{"compound": "monoclinic Ca5Pd2", "space_group": "#15", "system": "r²SCAN geometry, b < c < a setting", "method": "r2SCAN + spin-orbit coupling", "mean Fermi velocity v_F [×10⁵ m/s]": 4.11}
{"compound": "tetragonal Pt3Ge", "space_group": "#140", "system": "at the r2SCAN equilibrium geometry", "method": "HSE06", "remark": "the lattice has imaginary phonons at 295 K in one or more functionals", "mean Fermi velocity v_F [×10⁵ m/s]": 4.95}
{"compound": "alpha-titanium silicocarbide", "system": "at the r2SCAN equilibrium geometry", "method": "LAK", "mean Fermi velocity v_F [×10⁵ m/s]": 5.80}
{"compound": "B2 MgTl", "space_group": "Pm-3m", "system": "r2SCAN structure", "method": "r2SCAN + spin-orbit coupling", "mean Fermi velocity v_F [×10⁵ m/s]": 14.8}
{"compound": "MnP-type zirconium monotelluride", "system": "r²SCAN geometry, b < c < a setting", "method": "LAK", "mean Fermi velocity v_F [×10⁵ m/s]": 3.45}
{"compound": "D019 WIr3", "system": "at the r2SCAN equilibrium geometry", "method": "r2SCAN", "mean Fermi velocity v_F [×10⁵ m/s]": 5.43}
{"compound": "RhAs", "space_group": "Pnma", "system": "r2SCAN structure, axes b < a < c", "method": "PBEsol", "mean Fermi velocity v_F [×10⁵ m/s]": 3.86}
{"compound": "monoclinic SrHg2Sn2", "space_group": "#12", "system": "r²SCAN geometry, b < c < a setting", "method": "LAK", "mean Fermi velocity v_F [×10⁵ m/s]": 7.21}
{"compound": "AuBe5-type ZrCu5", "system": "at the r2SCAN equilibrium geometry", "method": "PBEsol", "mean Fermi velocity v_F [×10⁵ m/s]": 3.63}
{"compound": "hexagonal YCuIn", "space_group": "#189", "system": "at the r2SCAN equilibrium geometry", "method": "r2SCAN + spin-orbit coupling", "mean Fermi velocity v_F [×10⁵ m/s]": 5.62}
{"compound": "hexagonal CaZnSn", "space_group": "#194", "system": "at the r2SCAN equilibrium geometry", "method": "HSE06", "remark": "its Fermi surface is small, so slight doping could change this greatly", "mean Fermi velocity v_F [×10⁵ m/s]": 5.90}
{"compound": "MgCu4Sn", "space_group": "F-43m", "system": "r2SCAN structure", "method": "r2SCAN", "mean Fermi velocity v_F [×10⁵ m/s]": 8.61}
{"compound": "Mo2NiB2", "space_group": "Immm", "system": "r2SCAN structure, axes a < b < c", "method": "r2SCAN", "mean Fermi velocity v_F [×10⁵ m/s]": 3.93}
{"compound": "hexagonal Zr5GaSn3", "space_group": "#193", "system": "at the r2SCAN equilibrium geometry", "method": "LAK", "mean Fermi velocity v_F [×10⁵ m/s]": 3.54}
{"compound": "AuBe5", "space_group": "F-43m", "system": "r2SCAN structure", "method": "HSE06", "mean Fermi velocity v_F [×10⁵ m/s]": 10.2}
{"compound": "hexagonal LaZnSn", "space_group": "#194", "system": "at the r2SCAN equilibrium geometry", "method": "r2SCAN + spin-orbit coupling", "mean Fermi velocity v_F [×10⁵ m/s]": 4.24}